Calculated properties

a C dangling bond (backed by three Si) with added H near the interface of SiO2 on the polar faces of 4H-SiC (model 4), 0.9 Å into the 4H-SiC from interface 2, the C face, (000-1), of 4H-SiC against SiO2 by HSE (remark: one site in one model; a lower structure may be missing; this method missed its lab check) => reaction energy of defect passivation against molecular H2, with the Fermi level half the band gap above the 4H-SiC valence band edge (positive if endothermic, negative if exothermic) -2.16 eV